First-principles data

DFT-r2SCAN run on hexagonal TaN (P-62m, #189), Ru_i diffusion finished: Bader charge of Ru (in the lowest state) = -1.19 e, magnetic moment of Ru (in the lowest state) = 0 μB, relaxation volume (in the lowest state) = 21.4 Å³, shortest Ru-Ta distance (in the lowest state) = 2.21 Å, shortest Ru-N distance (in the lowest state) = 2.24 Å
r2SCAN on r2SCAN+rVV10 geometries run on bare Ru(0001), surface Ru atom (bonded to H and 9 Ru; level with the adsorbate-free surface's top heavy atom) beside the adsorbed product of the step Ru(EtCp)2 → Ru(EtCp)* + EtCp*, coverage 0.99 per nm² (remark: the product may have lower forms) finished: Bader charge of Ru (ground state) = 0.01 e, Bader charge of Ru (with the core hole, counting its charge) = -0.26 e